Calculated properties

| crystal | symmetry | case | method | result |
|---|---|---|---|---|
| O4 Pd1 W1 | Cmcm | non-spin-polarized | r²SCANh | calculated minimum direct energy gap 1.53 eV; volumetric mass density 7.05 g cm⁻³ |
| O14 Sb3 Y5 | P1 | non-spin-polarized | r2SCAN | calculated minimum direct energy gap 3.89 eV |
| Bi1 K15 O20 P4 | I4̄ | - | r2SCAN | calculated minimum direct energy gap 2.23 eV |
| ClO2F | P212121 | - | HSE06 | calculated minimum direct energy gap 5.44 eV |
| H8 N2 O3 Re1 | P1 | - | HSE06 | calculated minimum direct energy gap 0.91 eV |
| Al1 Co1 Na2 O4 | P2/m | - | HSE06 | calculated minimum direct energy gap 4.26 eV |
| SrNiC | I4/mmm | - | r2SCAN | calculated minimum direct energy gap 0.34 eV |
| CaZn2CoTe4 | Pmn21 | - | r2SCAN | calculated minimum direct energy gap 0.57 eV |
| O6 Ru1 Zr2 | P2₁/c | - | r2SCAN | calculated minimum direct energy gap 0.42 eV |
| Mo1 Ni1 O6 Ti1 | Pbcn | - | r²SCAN+U | calculated minimum direct energy gap 2.75 eV |
| S5 W2 | P1 | - | r²SCAN+rVV10 | calculated minimum direct energy gap 1.60 eV |
| Cs2MgGe4 | Cmcm | - | HSE06 | calculated minimum direct energy gap 1.76 eV; calculated band gap with SOC 1.70 eV |